{"compound": "In4Sb2S9", "space_group": "P-3c1", "method": "strained cells' levels (r2SCAN, without spin-orbit coupling)", "CBM deformation potential E_def [eV]": 2.7}
{"compound": "indium gallium antimonide (InGa2Sb3)", "space_group": "Cc", "method": "r2SCAN+rVV10", "crystallographic density D_x [g/cm3]": 5.65, "ΔE vs. competing phases [meV per atom]": 7, "cohesive energy of the solid [eV atom⁻¹]": 3.05}